- Fe1 P4 Ru1 in No. 10: r2SCAN F_vib including zero-point energy at 50 K 59 meV atom⁻¹, F_vib including zero-point energy at 100 K 59 meV atom⁻¹, F_vib including zero-point energy at 200 K 52 meV atom⁻¹, F_vib including zero-point energy at 298 K 37 meV atom⁻¹, F_vib including zero-point energy at 600 K -46 meV atom⁻¹, F_vib including zero-point energy at 1000 K -213 meV atom⁻¹
- O7 S3 Si2 Sm4 in No. 141: r2SCAN F_vib including zero-point energy at 50 K 67 meV atom⁻¹, F_vib including zero-point energy at 100 K 65 meV atom⁻¹, F_vib including zero-point energy at 200 K 53 meV atom⁻¹, F_vib including zero-point energy at 298 K 34 meV atom⁻¹, F_vib including zero-point energy at 600 K -60 meV atom⁻¹, F_vib including zero-point energy at 1000 K -240 meV atom⁻¹
- Be1 F4 K2 in No. 62: r2SCAN F_vib including zero-point energy at 50 K 55 meV atom⁻¹, F_vib including zero-point energy at 100 K 52 meV atom⁻¹, F_vib including zero-point energy at 200 K 36 meV atom⁻¹, F_vib including zero-point energy at 298 K 12 meV atom⁻¹, F_vib including zero-point energy at 600 K -100 meV atom⁻¹, F_vib including zero-point energy at 1000 K -304 meV atom⁻¹
- Si64 Zn1 in No. 215: r2SCAN F_vib including zero-point energy at 50 K 61 meV atom⁻¹, F_vib including zero-point energy at 100 K 60 meV atom⁻¹, F_vib including zero-point energy at 200 K 51 meV atom⁻¹, F_vib including zero-point energy at 298 K 35 meV atom⁻¹, F_vib including zero-point energy at 600 K -51 meV atom⁻¹, F_vib including zero-point energy at 1000 K -222 meV atom⁻¹
- B2 NiGa: r2SCAN F_vib including zero-point energy at 50 K 29 meV atom⁻¹, F_vib including zero-point energy at 100 K 25 meV atom⁻¹, F_vib including zero-point energy at 200 K 6 meV atom⁻¹, F_vib including zero-point energy at 298 K -25 meV atom⁻¹, F_vib including zero-point energy at 600 K -162 meV atom⁻¹, F_vib including zero-point energy at 1000 K -403 meV atom⁻¹
- Ba1 O4 Sb2 in No. 12: r²SCAN+rVV10 F_vib including zero-point energy at 50 K 52 meV atom⁻¹, F_vib including zero-point energy at 100 K 48 meV atom⁻¹, F_vib including zero-point energy at 200 K 33 meV atom⁻¹, F_vib including zero-point energy at 298 K 8 meV atom⁻¹, F_vib including zero-point energy at 600 K -105 meV atom⁻¹, F_vib including zero-point energy at 1000 K -311 meV atom⁻¹
- Bi4 Mg5 Sr1 in No. 164: r²SCAN+rVV10 F_vib including zero-point energy at 50 K 23 meV atom⁻¹, F_vib including zero-point energy at 100 K 17 meV atom⁻¹, F_vib including zero-point energy at 200 K -9 meV atom⁻¹, F_vib including zero-point energy at 298 K -47 meV atom⁻¹, F_vib including zero-point energy at 600 K -205 meV atom⁻¹, F_vib including zero-point energy at 1000 K -475 meV atom⁻¹
- Cs1 O6 Te2 in No. 166: r2SCAN F_vib including zero-point energy at 50 K 60 meV atom⁻¹, F_vib including zero-point energy at 100 K 57 meV atom⁻¹, F_vib including zero-point energy at 200 K 45 meV atom⁻¹, F_vib including zero-point energy at 298 K 24 meV atom⁻¹, F_vib including zero-point energy at 600 K -76 meV atom⁻¹, F_vib including zero-point energy at 1000 K -264 meV atom⁻¹
- C4H4ON2S in No. 2: r²SCAN+rVV10 F_vib including zero-point energy at 50 K 194 meV atom⁻¹, F_vib including zero-point energy at 100 K 193 meV atom⁻¹, F_vib including zero-point energy at 200 K 187 meV atom⁻¹, F_vib including zero-point energy at 298 K 177 meV atom⁻¹, F_vib including zero-point energy at 600 K 126 meV atom⁻¹, F_vib including zero-point energy at 1000 K 21 meV atom⁻¹
- H2 O6 P2 Zr1 in No. 147: r²SCAN+rVV10 F_vib including zero-point energy at 50 K 122 meV atom⁻¹, F_vib including zero-point energy at 100 K 120 meV atom⁻¹, F_vib including zero-point energy at 200 K 112 meV atom⁻¹, F_vib including zero-point energy at 298 K 98 meV atom⁻¹, F_vib including zero-point energy at 600 K 28 meV atom⁻¹, F_vib including zero-point energy at 1000 K -111 meV atom⁻¹
- RbMnF4 in P21/c: r²SCAN+U F_vib including zero-point energy at 50 K 46 meV atom⁻¹, F_vib including zero-point energy at 100 K 42 meV atom⁻¹, F_vib including zero-point energy at 200 K 26 meV atom⁻¹, F_vib including zero-point energy at 298 K 1 meV atom⁻¹, F_vib including zero-point energy at 600 K -117 meV atom⁻¹, F_vib including zero-point energy at 1000 K -331 meV atom⁻¹
- Ca1 O6 Sc2 Ti1 in No. 146: r2SCAN F_vib including zero-point energy at 50 K 67 meV atom⁻¹, F_vib including zero-point energy at 100 K 67 meV atom⁻¹, F_vib including zero-point energy at 200 K 60 meV atom⁻¹, F_vib including zero-point energy at 298 K 46 meV atom⁻¹, F_vib including zero-point energy at 600 K -34 meV atom⁻¹, F_vib including zero-point energy at 1000 K -194 meV atom⁻¹
- As1 Cu3 S4 in No. 215: r2SCAN F_vib including zero-point energy at 50 K 35 meV atom⁻¹, F_vib including zero-point energy at 100 K 32 meV atom⁻¹, F_vib including zero-point energy at 200 K 14 meV atom⁻¹, F_vib including zero-point energy at 298 K -14 meV atom⁻¹, F_vib including zero-point energy at 600 K -141 meV atom⁻¹, F_vib including zero-point energy at 1000 K -369 meV atom⁻¹
- LaGa2Al2 in I4/mmm: r2SCAN F_vib including zero-point energy at 50 K 31 meV atom⁻¹, F_vib including zero-point energy at 100 K 27 meV atom⁻¹, F_vib including zero-point energy at 200 K 8 meV atom⁻¹, F_vib including zero-point energy at 298 K -22 meV atom⁻¹, F_vib including zero-point energy at 600 K -156 meV atom⁻¹, F_vib including zero-point energy at 1000 K -393 meV atom⁻¹
- Ba2 Ga1 Sc1 Se5 in No. 36: r²SCAN+rVV10 F_vib including zero-point energy at 50 K 24 meV atom⁻¹, F_vib including zero-point energy at 100 K 18 meV atom⁻¹, F_vib including zero-point energy at 200 K -6 meV atom⁻¹, F_vib including zero-point energy at 298 K -41 meV atom⁻¹, F_vib including zero-point energy at 600 K -194 meV atom⁻¹, F_vib including zero-point energy at 1000 K -456 meV atom⁻¹
- Mg1 Si1 Sr1 in No. 62: r2SCAN F_vib including zero-point energy at 50 K 33 meV atom⁻¹, F_vib including zero-point energy at 100 K 29 meV atom⁻¹, F_vib including zero-point energy at 200 K 12 meV atom⁻¹, F_vib including zero-point energy at 298 K -16 meV atom⁻¹, F_vib including zero-point energy at 600 K -145 meV atom⁻¹, F_vib including zero-point energy at 1000 K -375 meV atom⁻¹